| crystal | symmetry | system | theory | remark | result |
|---|---|---|---|---|---|
| rhombohedral lead scandium oxide (Pb3Sc4O9) | R-3, rhombohedral | - | r²SCAN+rVV10 | - | calculated lowest direct bandgap 2.762 eV |
| monoclinic Bi8Pd3Rh intermetallic | C2/m, monoclinic | - | GGA-PBEsol | doubtful: the cell and its end members may not have kept one structure | formation energy referenced to the I4/mmm phases of Bi2Pd and Bi2Rh -9.707 meV/atom |
| monoclinic Nb3S5Te | Cm, monoclinic | - | rVV10 | - | average nearest-neighbor distance at the 6-coordinate Nb site 2.561 Å |
| tetragonal copper tantalum vanadium selenide (Cu6TaVSe8) | P-4m2, tetragonal | - | DD-r²SCANH | - | calculated lowest direct bandgap 2.178 eV |
| trigonal Al2B2P3As | P3m1, trigonal | shear strain of +1.5% between the [0001] and [11-20] directions | PET-OMat-S (machine-learned potential) | - | lowest optical phonon frequency at Γ (imaginary shown as negative) 67.33 1/cm |
| kesterite Cu2ZnGeS4 | - | biaxially strained by +1% in the (100) plane | r²SCAN | without LO-TO splitting | maximum zone-center phonon frequency (no LO-TO splitting) 363 1/cm |
| Ta3Co | P4/mmm | - | PBEsol+DMFT | - | largest paramagnetic-state d-shell local moment at long times 0.349 Bohr magnetons; largest equal-time local magnetic moment of any d shell 1.513 Bohr magnetons; quasiparticle mass enhancement factor m*/mb 1.256 |
| tetragonal Sc2HfMn intermetallic | P4/mmm, tetragonal | - | GGA-PBEsol | - | near-Fermi-level density of states (DOS, window half-width ≈ 0.2 eV) 1.633 states/eV per atom; Fermi velocity averaged over the Fermi surface 2.092 10⁵ m/s; spin polarisation in the vicinity of the Fermi level -36.82 %; Hill-averaged shear modulus GH 29.10 GPa; polycrystalline Young's modulus (Hill) 77.71 GPa; C11 119.9 GPa |
| orthorhombic HfTiGe2O8 | Cmm2, orthorhombic | - | HSE | - | calculated lowest direct bandgap 3.605 eV |
| hexagonal lanthanum copper oxide (LaCuO2) | P63/mmc, hexagonal | - | HSE06+BSE | doubtful | ground-state direct-exciton binding energy 0.812 eV; first bright exciton energy EX 3.365 eV; refractive index at 589 nm including excitonic effects 2.300 |
| cubic Be5Pt intermetallic | F-43m, cubic | biaxially strained by -2.4% in the (001) plane | r²SCAN | - | volume per atom 8.5 A^3/atom |
| monoclinic rubidium sodium lithium hydride (Rb2Na3LiH6) | C2, monoclinic | - | r²SCAN | - | density 2.042 g/cm^3; mean nearest-neighbour distance 2.286 Å; unit-cell edge length a 6.029 Å; b-axis lattice constant 11.51 Å; cell parameter along the c axis 6.031 Å; conventional unit cell angle β 100.5 ° |